{"compound": "triclinic Si4O5H5F11", "space_group": "P1, no. 1", "method": "r²SCAN+rVV10", "E_f [eV/atom]": -2.65}
{"compound": "tetragonal Hf2CaBaO6", "space_group": "P42mc, no. 105", "method": "PBEsol", "E_f [eV/atom]": -3.40}
{"compound": "monoclinic Ba2CaB2O6", "space_group": "C2/m, no. 12", "method": "r2SCAN", "E_f [eV/atom]": -3.10}
{"compound": "monoclinic Cs2H6TeO6Cl2", "space_group": "P21/c, no. 14", "method": "r2SCAN", "E_f [eV/atom]": -1.32}
{"compound": "monoclinic Na5H3O", "space_group": "Cm, no. 8", "method": "rev-vdW-DF2", "E_f [eV/atom]": -0.56}
{"compound": "tetragonal Nb2AcYO8", "space_group": "I-4, no. 82", "method": "r²SCAN+rVV10", "E_f [eV/atom]": -3.46}
{"compound": "LuCoRh2B2", "space_group": "Cmmm", "method": "r²SCAN+rVV10", "E_f [eV/atom]": -0.66}
{"compound": "SnNbO3F", "space_group": "Cc", "method": "r²SCAN+rVV10", "E_f [eV/atom]": -2.58}